Calculated properties

Within mBJ, Ba₂SnTiO₆ (Fm-3m, No. 225) (remark: doubtful) is found to have a directional harmonic mean hole mass ⟨1/m_h*⟩⁻¹ of 1.410 m_0.
Within LDA, TaVMoWO11 (R3m) (remark: doubtful) is found to have a directional harmonic mean hole mass ⟨1/m_h*⟩⁻¹ of 2.406 m_0.
ordered ScAl₀.₅Ga₀.₅O₃ (R3, No. 146) was studied in PBEsol, where its directional harmonic mean hole mass ⟨1/m_h*⟩⁻¹ equals 1.810 m_0.
SnSiO4 (C2) was studied in RPBE (remark: doubtful), where its directional harmonic mean hole mass ⟨1/m_h*⟩⁻¹ equals 4.786 m_0.